LAK ΔSCF on r2SCAN geometries run on a-InGaZnO4 (cooling rate 270 K/ps), O atom (of a hydroxyl; neighbours Zn at 2.03 Å (which has 4 O), Zn at 2.07 Å (4 O), In at 2.33 Å (6 O); H at 0.965 Å; 0.97 Å from the defect) at interstitial H (charge +1; as a hydroxyl; nearest metals Zn at 2.6 Å, Zn at 2.6 Å, Zn at 2.7 Å, In at 2.9 Å and Ga at 3.1 Å) (remark: a learned potential made the glass; without the cell's charged background, about 0.2 eV higher per unit of positive charge) finished: ΔBE(O 1s) relative to the O mean in the defect-free film = 1.73 eV